DFT results

| formula | symmetry | functional | formation energy [eV/atom] | experiment |
|---|---|---|---|---|
| InGa3Sb17 | P3m1 | r2SCAN+rVV10 | -0.02 | - |
| trigonal B16 Pb3 Zr10 | P3m1 | DFT-r2SCAN | -0.89 | - |
| ZnNiBr4 | Cmcm | r2SCAN+rVV10 | -0.78 | - |
| rhombohedral Cl6 K4 Mg1 | R-3c | r2SCAN+rVV10 | -2.30 | - |
| monoclinic Ba1 Pb1 S2 | P2_1/c | r2SCAN+rVV10 | -1.56 | - |
| NaIr4GaAl2Ge | P4/nmm | r2SCAN+rVV10 | -0.64 | - |
| δ-TaN | Fm-3m | DFT-r2SCAN | -0.96 | TaN (hexagonal): formation enthalpy = -251 kJ/mol (298 K) |
| CsNaCa6Si2As2 | P2/m | DFT-r2SCAN | -0.76 | - |
| orthorhombic Ba1 Cu2 Te2 | Pnma | DFT-r2SCAN | -0.87 | - |
| rhombohedral Sb1 Sn1 Y2 | R-3m | DFT-r2SCAN | -1.01 | - |
| rhombohedral C6 Hf5 O2 Ta2 | R-3m | DFT-r2SCAN | -1.49 | - |
| hexagonal Ag3 Al2 Hg1 | P-6m2 | DFT-r2SCAN | 0.00 | - |